Simulation summary

Ba2AuO2I in #166 by DFT-PBEsol -> softest optical mode frequency at q = 0 (negative if unstable) 41.94 cm⁻¹, average high-frequency dielectric constant 4.200, κl,avg (300 K) 2.590 W m-1 K-1, lattice contribution to the thermal conductivity normal to the c axis at 300 K 2.770 W m-1 K-1, c-axis lattice thermal conductivity at 300 K 2.230 W m-1 K-1, κl,avg (300 K, no isotope scattering) 2.594 W m-1 K-1
Pd5Li in #65 by SevenNet-l3i5 (machine-learned potential) -> softest optical mode frequency at q = 0 (negative if unstable) 109.6 cm⁻¹
Ag2Al in #65 by DFT (LDA) -> softest optical mode frequency at q = 0 (negative if unstable) 71.62 cm⁻¹
RbTaF3 in #221, -0.75% biaxial strain parallel to (001) by DFT-PBEsol -> softest optical mode frequency at q = 0 (negative if unstable) 71.84 cm⁻¹
Cd2HgSeTe2 in #8 by DFT-r2SCAN -> softest optical mode frequency at q = 0 (negative if unstable) 25.37 cm⁻¹
MgHgZn2Se4 in #115 by DFT-r2SCAN -> softest optical mode frequency at q = 0 (negative if unstable) 26.82 cm⁻¹
HfSn2GeO8 in Cmm2 by DFT-r2SCAN -> softest optical mode frequency at q = 0 (negative if unstable) 98.66 cm⁻¹, average high-frequency dielectric constant 4.191, static refractive index n(0) averaged over directions 2.047
Cu2ZnSiSe2Te2 in Fmm2, -1% uniaxial strain along [001] by PET-OMAD-S (machine-learned potential) -> softest optical mode frequency at q = 0 (negative if unstable) 52.39 cm⁻¹
Ir8PdPt in #83 by MACE-MPA-0 (machine-learned potential) -> softest optical mode frequency at q = 0 (negative if unstable) 107.0 cm⁻¹
PbZnS2 in #31 by optPBE-vdW -> softest optical mode frequency at q = 0 (negative if unstable) 28.89 cm⁻¹
CdBe4S2Se3 in #44, +1.5% [010] uniaxial strain by DFT-r2SCAN -> softest optical mode frequency at q = 0 (negative if unstable) 50.60 cm⁻¹, average high-frequency dielectric constant 5.603, static refractive index n(0) averaged over directions 2.367
LiYRhSb in #216 by PET-OMAD-S (machine-learned potential) -> softest optical mode frequency at q = 0 (negative if unstable) 125.0 cm⁻¹, κl,avg (300 K) 3.358 W m-1 K-1, κl,avg (300 K, no isotope scattering) 3.382 W m-1 K-1
BaSrPtBr in P21/m by HSEsol -> softest optical mode frequency at q = 0 (negative if unstable) 48.15 cm⁻¹
LaNi2Si in #59 by PET-OMat-S (machine-learned potential) -> softest optical mode frequency at q = 0 (negative if unstable) 71.13 cm⁻¹
Zn2OS in #122 by MACE-MPA-0 (machine-learned potential) -> softest optical mode frequency at q = 0 (negative if unstable) 94.46 cm⁻¹
Sc6AlN7 in #71, -1.6% biaxial strain parallel to (001) by PET-OMAD-S (machine-learned potential) -> softest optical mode frequency at q = 0 (negative if unstable) 149.9 cm⁻¹